First-principles data

We ran r2SCAN on HSE06 geometries on a Hf-for-Ge substitution next to a N-for-O substitution in α-quartz GeO2 (charge +1, spin 1, about C1 symmetry, nucleus: O with 1 Ge at 1.73 Å and 1 Hf at 1.90 Å, 2.88 Å from the atom with the most spin) and found that its eQV_zz/h at the ¹⁷O nucleus is -4.56 MHz and its N↑ − N↓ in the atom's Voronoi cell is 0.017 electrons. When a Ni-for-Hf substitution in hafnon (HfSiO4) (charge -2, spin 1, about C2v symmetry, nucleus: O with 1 Si at 1.61 Å, 1 Hf at 2.16 Å and 1 Ni at 2.20 Å, 2.2 Å from the atom with the most spin, mean of 2 alike) is calculated with PBEsol on HSE06 geometries (remark: the sign means little, as η is near 1), the eQV_zz/h at the ¹⁷O nucleus is -2.60 MHz. We ran r2SCAN on HSE06 geometries on a Ca-for-Al substitution next to a Cl-for-O substitution in α-Al2O3 (charge +2, spin 1, about C1 symmetry, nucleus: O with 3 Al at 1.88 to 1.95 Å, 1 O at 2.13 Å and 1 Ca at 2.18 Å, 5.85 Å from the atom with the most spin) and found that its eQV_zz/h at the ¹⁷O nucleus is -6.37 MHz and its N↑ − N↓ in the atom's Voronoi cell is 0.418 electrons. When a Sn-for-Si substitution next to the Cu interstitial in alpha-quartz SiO2 (No. 154) (charge +2, spin 1/2, about C1 symmetry, nucleus: O with 2 Si at 1.68 Å and 1 Cu at 1.91 Å, 1.91 Å from the atom with the most spin) is calculated with r2SCAN on HSE06 geometries, the eQV_zz/h at the ¹⁷O nucleus is 5.25 MHz and the N↑ − N↓ in the atom's Voronoi cell is 0.060 electrons. We ran r2SCAN on HSE06 geometries on the N interstitial in wurtzite ZnO (No. 186) (charge 0, spin 1/2, about Cs symmetry, nucleus: O with 4 Zn at 1.95 to 1.99 Å, 3.75 Å from the atom with the most spin, mean of 2 alike) and found that its eQV_zz/h at the ¹⁷O nucleus is 1.26 MHz and its N↑ − N↓ in the atom's Voronoi cell is 0.006 electrons. When a Sn-for-Hf substitution next to a Sn-for-Hf substitution in baddeleyite-type HfO2 (charge -1, spin 1/2, about C1 symmetry, nucleus: O with 2 Sn at 2.05 to 2.43 Å and 2 Hf at 2.16 to 2.22 Å, 2.43 Å from the atom with the most spin) is calculated with r2SCAN on HSE06 geometries (remark: this charge is never the stable one), the eQV_zz/h at the ¹⁷O nucleus is -3.40 MHz and the N↑ − N↓ in the atom's Voronoi cell is 0.052 electrons. We ran PBEsol on HSE06 geometries on a P-for-Si substitution in zircon (ZrSiO4) (charge -2, spin 1/2, about C1 symmetry, nucleus: O with 1 Si at 1.66 Å and 2 Zr at 2.08 to 2.31 Å, 2.87 Å from the atom with the most spin) (remark: this charge is never the stable one; the sign means little, as η is near 1) and found that its eQV_zz/h at the ¹⁷O nucleus is 2.70 MHz. We ran r2SCAN on HSE06 geometries on a Mo-for-Ti substitution in tetragonal SrTiO3 (charge +1, spin 1/2, about C1 symmetry, nucleus: O with 1 Ti at 1.91 Å, 1 Mo at 2.02 Å and 2 Sr at 2.71 to 2.74 Å, 2.02 Å from the atom with the most spin) (remark: some of the distortion may be the host's own) and found that its eQV_zz/h at the ¹⁷O nucleus is -1.50 MHz and its N↑ − N↓ in the atom's Voronoi cell is 0.032 electrons. When Mn on Zr's site in monoclinic ZrO2 (P21/c) (charge +2, spin 1/2, about C1 symmetry, nucleus: O with 3 Zr at 2.16 to 2.23 Å, 2.96 Å from the atom with the most spin) is calculated with r2SCAN on HSE06 geometries (remark: the ground state is unsure; may be spin-contaminated), the eQV_zz/h at the ¹⁷O nucleus is -11.2 MHz and the N↑ − N↓ in the atom's Voronoi cell is -0.702 electrons. We ran r2SCAN on HSE06 geometries on a Be-for-Ga substitution in monoclinic Ga2O3 (charge +1, spin 1, on the Ga site with 4 O at a mean 1.84 Å, about C1 symmetry, nucleus: O with 1 Be at 1.79 Å and 2 Ga at 2.15 to 2.18 Å, with the most spin) (remark: a lower, rearranged state exists) and found that its eQV_zz/h at the ¹⁷O nucleus is -12.4 MHz and its N↑ − N↓ in the atom's Voronoi cell is 0.856 electrons. When Zr on La's site next to interstitial O in hexagonal La2O3 (P-3m1) (charge +2, spin 1/2, about C1 symmetry, nucleus: O with 1 O at 1.33 Å, 1 Zr at 2.33 Å and 3 La at 2.57 to 2.97 Å, part of the defect and with the most spin) is calculated with PBEsol on HSE06 geometries (remark: the sign means little, as η is near 1), the eQV_zz/h at the ¹⁷O nucleus is 12.5 MHz. When an Al-for-Zr substitution next to a W-for-Hf substitution in Hf1 O4 Zr1 (No. 7) (polar orthorhombic phase, Hf and Zr in alternate (001) planes, charge -3, spin 1, about C1 symmetry, nucleus: O with 1 Al at 1.83 Å, 1 W at 2.09 Å and 1 Zr at 2.12 Å, 2.09 Å from the atom with the most spin) is calculated with r2SCAN on HSE06 geometries (remark: the sign means little, as η is near 1), the eQV_zz/h at the ¹⁷O nucleus is 2.83 MHz. When a Tc-for-In substitution in bixbyite In2O3 (No. 206) (charge +3, spin 1/2, on the In site with 6 O at a mean 2.19 Å, about C2 symmetry, nucleus: O with 1 Tc at 1.78 Å and 1 In at 2.40 Å, 1.78 Å from the atom with the most spin, mean of 2 alike) is calculated with PBEsol on HSE06 geometries (remark: the sign means little, as η is near 1), the eQV_zz/h at the ¹⁷O nucleus is -2.89 MHz. When an Y-for-Ti substitution in anatase TiO2 (charge 0, spin 1/2, about C2v symmetry, nucleus: O with 3 Ti at 1.91 to 2.00 Å, 2.67 Å from the atom with the most spin, mean of 4 alike) is calculated with HSE06 (remark: a lower, rearranged state exists; the sign means little, as η is near 1), the eQV_zz/h at the ¹⁷O nucleus is 1.18 MHz and the η_EFG is 1. We ran r2SCAN on HSE06 geometries on a Re-for-Mg substitution in B1 MgO (charge +1, spin 1, about D4h symmetry, nucleus: O with 1 Re at 2.06 Å and 5 Mg at 2.14 to 2.17 Å, 2.06 Å from the atom with the most spin, mean of 2 alike) and found that its eQV_zz/h at the ¹⁷O nucleus is -2.58 MHz and its N↑ − N↓ in the atom's Voronoi cell is 0.128 electrons. We ran r2SCAN on HSE06 geometries on a Li-for-Ga substitution next to an O-for-N substitution in wurtzite GaN (No. 186) (charge +1, spin 1, about C1 symmetry, nucleus: O with 1 Li at 1.91 Å and 3 Ga at 1.95 to 1.98 Å, part of the defect, 3.45 Å from the atom with the most spin) and found that its eQV_zz/h at the ¹⁷O nucleus is 4.07 MHz and its N↑ − N↓ in the atom's Voronoi cell is 0.007 electrons.